Ag (Fm-3m, no. 225), jump of one matrix silver atom into an adjacent vacant silver site, jump vector (0, 0.5, 0.5) in fractional coordinates, jump length 2.9 Å
functional: GGA-PBEsol
remark: not checked against measurements
saddle-point energy relative to the initial state: 0.70 eV

Al3Ir (P6_3/mmc, no. 194), jump of one matrix aluminum atom into an adjacent vacant aluminum site, migration path within the Al 4f sublattice, length 2.76 Å, fractional vector [0.33, 0.67, -0.16]
functional: r²SCAN
remark: not checked against measurements; the lattice has imaginary phonons in one or more functionals
saddle-point energy relative to the initial state: 0.04 eV

Cu (Fm-3m, no. 225), Mg solute–vacancy exchange jump into a neighboring Cu site, jump vector (0, 0.5, 0.5) in fractional coordinates, jump length 2.53 Å
functional: RPBE
remark: not checked against measurements
saddle-point energy relative to the initial state: 0.28 eV

Rh2Si (Pnma, no. 62), jump of one matrix silicon atom into an adjacent vacant silicon site, jump vector (-0.5, 0, -0.29) in fractional coordinates, jump length 3.46 Å
functional: r²SCAN
remark: not checked against measurements
saddle-point energy relative to the initial state: 2.61 eV

Mo (Im-3m, no. 229), Fe solute–vacancy exchange jump into a neighboring Mo site, jump vector (0.5, 0.5, 0.5) in fractional coordinates, jump length 2.73 Å
functional: GGA-PBEsol
remark: not checked against measurements
saddle-point energy relative to the initial state: 0.83 eV

Nb (Im-3m, no. 229), Pd solute–vacancy exchange jump into a neighboring Nb site, jump vector (0.5, 0.5, 0.5) in fractional coordinates, jump length 2.86 Å
functional: GGA-PBEsol
remark: not checked against measurements
saddle-point energy relative to the initial state: 1.14 eV

Ru (P6_3/mmc, no. 194), Nb solute–vacancy exchange jump into a neighboring Ru site, jump vector (0.33, 0.67, 0.5) in fractional coordinates, jump length 2.64 Å
functional: r²SCAN
remark: not checked against measurements
saddle-point energy relative to the initial state: 1.00 eV

Ta (Im-3m, no. 229), Rh solute–vacancy exchange jump into a neighboring Ta site, jump vector (0.5, 0.5, 0.5) in fractional coordinates, jump length 2.86 Å
functional: RPBE
remark: not checked against measurements
saddle-point energy relative to the initial state: 1.13 eV

W5Si3 (I4/mcm, no. 140), jump of one matrix tungsten atom into an adjacent vacant tungsten site, migration between symmetry-equivalent W sites at Wyckoff position 16k, jump length 2.87 Å, vector (0.15, 0, -0.5) in lattice coordinates
functional: r²SCAN
remark: not checked against measurements
saddle-point energy relative to the initial state: 3.45 eV

Rh (Fm-3m, no. 225), Hf solute–vacancy exchange jump into a neighboring Rh site, jump vector (0, 0.5, 0.5) in fractional coordinates, jump length 2.69 Å
functional: RPBE
remark: not checked against measurements
saddle-point energy relative to the initial state: 0.95 eV

IrSi (Pnma, no. 62), jump of one matrix iridium atom into an adjacent vacant iridium site, jump vector (0, -0.5, -0.41) in fractional coordinates, jump length 3.04 Å
functional: RPBE
remark: not checked against measurements; the crystal distorts easily, so it may depend on the cell; may depend on the cell's size
saddle-point energy relative to the initial state: 2.18 eV

HfAl (Cmcm), jump of one host Hf atom into a neighboring Hf vacancy, 4.12 Å jump with fractional vector 0, -0.33, 0.5
functional: RPBE
remark: not checked against measurements
saddle-point energy relative to the initial state: 4.12 eV

CaSi2 (R-3m, no. 166), jump of one matrix silicon atom into an adjacent vacant silicon site, 2.38 Å hop between symmetry-equivalent Si sites (Wyckoff 6c, shortest bond Si–Si 2.38 Å), jump vector (-0.33, 0.33, 0.03) in fractional coordinates
functional: r²SCAN
remark: not checked against measurements
saddle-point energy relative to the initial state: 0.38 eV

AuAl (P2_1/m, no. 11), jump of one matrix gold atom into an adjacent vacant gold site, atom moves 2.93 Å from the 2e gold site lying 2.59 Å from its nearest neighbor, aluminum, to a symmetry-related site, a shift of (-0.38, -0.5, -0.01) in direct coordinates, unit cell with β = 92°
functional: GGA-PBEsol
remark: not checked against measurements
saddle-point energy relative to the initial state: 0.82 eV

Mo5Si3 (I4/mcm, no. 140), jump of one matrix molybdenum atom into an adjacent vacant molybdenum site, 16k-to-4b jump of 3.02 Å on the Mo sublattice, fractional displacement (0.28, 0.08, 0.25)
functional: r²SCAN
remark: not checked against measurements
saddle-point energy relative to the initial state: 3.80 eV
migration energy of the reverse jump, E_m,rev: 3.07 eV

Au (Fm-3m), jump of one solute Al atom into a neighboring Au vacancy, 2.92 Å jump with fractional vector 0, 0.5, 0.5
functional: r²SCAN
remark: not checked against measurements
saddle-point energy relative to the initial state: 0.33 eV

Hf2Si (I4/mcm), jump of one host Si atom into a neighboring Si vacancy, 2.59 Å jump with fractional vector 0, 0, -0.5
functional: r²SCAN
remark: not checked against measurements
saddle-point energy relative to the initial state: 1.68 eV

W (Im-3m), jump of one solute Rh atom into a neighboring W vacancy, 2.74 Å jump with fractional vector 0.5, 0.5, 0.5
functional: RPBE
remark: not checked against measurements
saddle-point energy relative to the initial state: 0.95 eV

Al3Ta (I4/mmm), jump of one host Al atom into a neighboring Al vacancy, 2.71 Å jump with fractional vector -0.5, -0.5, 0, from the 4d Al site to an equivalent one, D022 structure
functional: RPBE
remark: not checked against measurements
saddle-point energy relative to the initial state: 0.55 eV

ScSi (Cmcm, no. 63), jump of one matrix silicon atom into an adjacent vacant silicon site, jump vector (-1, 0, 0) in fractional coordinates, jump length 3.99 Å
functional: GGA-PBEsol
remark: not checked against measurements; not relaxed in its magnetic state
saddle-point energy relative to the initial state: 4.02 eV

Ru2Si (Pnma, no. 62), jump of one matrix silicon atom into an adjacent vacant silicon site, jump vector (-0.5, 0, -0.3) in fractional coordinates, jump length 3.47 Å
functional: GGA-PBEsol
remark: not checked against measurements
saddle-point energy relative to the initial state: 3.31 eV

Al8Mo3 (C2/m, no. 12), jump of one matrix molybdenum atom into an adjacent vacant molybdenum site, Mo(2a) → Mo(4i) jump, distance 3.68 Å, fractional displacement (0.09, 0, -0.34), cell angle β = 101°
functional: GGA-PBEsol
remark: not checked against measurements; another atom leaves its site on the way
saddle-point energy relative to the initial state: 7.28 eV
migration energy of the reverse jump, E_m,rev: 7.57 eV

LuSi (Cmcm, no. 63), jump of one matrix silicon atom into an adjacent vacant silicon site, jump vector (0, 0.16, -0.5) in fractional coordinates, jump length 2.47 Å
functional: r²SCAN
remark: not checked against measurements
saddle-point energy relative to the initial state: 0.83 eV

RhSi (Pnma, no. 62), jump of one matrix silicon atom into an adjacent vacant silicon site, jump vector (0, -1, 0) in fractional coordinates, jump length 3.09 Å
functional: GGA-PBEsol
remark: not checked against measurements; the jump passes through an intermediate minimum
saddle-point energy relative to the initial state: 0.95 eV